DFT results

GeBi₂STe₃, 2D form by DFT (LDA) => average nearest-neighbor distance 2.911 angstrom, thickness t measured between outermost atomic centres 10.54 angstrom, lattice constant a 4.140 angstrom, average Bi-site bond length (6 nearest neighbors) 2.973 angstrom
Pt4GeSi (P-6m2) by SevenNet-0 (machine-learned potential) (remark: doubtful: it relaxed to a cell whose proportions differ from the given one's by over 8%) => lowest zone-centre optic mode frequency (negative when imaginary) -158.8 cm^-1
yttrium scandium gallium nitride (YScGaN₃) (P3m1, No. 156) by DFT-PBE => lattice constant a 3.268 angstrom, unit-cell parameter c 7.778 angstrom, crystallographic density D_x 5.670 g/cm3, average nearest-neighbor distance 2.265 angstrom, shortest Sc–X distance (X in the first shell) 2.248 angstrom, d_max from Sc to its first coordination shell 2.305 angstrom
Sn₂Ge₂SeSTe₂ (Pm, No. 6), under biaxial strain of +1.5% in the (001) plane by r2SCAN+rVV10 => average in-plane stress (tensile positive) 0.611 GPa